First-principles data

crystal, case, theory, remark, C–H bond length [Å], C–O bond length [Å], z coordinate relative to the highest non-hydrogen atom of the slab without adsorbate [Å]
"silanol-terminated SiO2 (α-cristobalite, (101) face) with 4.9 single ≡Si–OH sites per nm²", "C atom (in C3H9O5Si; bonded to 3 H and O; one of 3 alike) of the adsorbed product of the step O-SiMe(OMe)2* + O3 → O-Si(OMe)2(OOOMe)* (earlier: SiMe(OMe)3 binds at O-H and loses OMe as MeOH), areal coverage of 0.61 per square nanometer", r2SCAN+rVV10, the product may have lower forms, 1.09, 1.44, 2.3